transition-state theory on rev-vdW-DF2//r2SCAN+rVV10 predicts that the reaction O-H* + HfCl4 → O-HfCl3* + HCl at a full inhibitor layer of benzotriazole (bound by benzotriazole + OH* → C6H4N3* + H2O; 2.1 per nm²), less one molecule per cell, on a-SiO2 slab with 4.1 surface OH per nm² (A = 1.45 nm², P = 10 Pa) (remark: not checked against measurements; one patch of a glass that a learned potential made; the reference layer relaxed to a lower form; the slab has a lower form; with estimated vibrations) has a log10 of the site-normalized net reaction rate in s⁻¹ at 150 °C, with competing channels neglected of -0.3, a log10 of the site-normalized net reaction rate in s⁻¹ at 250 °C, with competing channels neglected of 0.3 and a log10 of the site-normalized net reaction rate in s⁻¹ at 350 °C, with competing channels neglected of 0.3.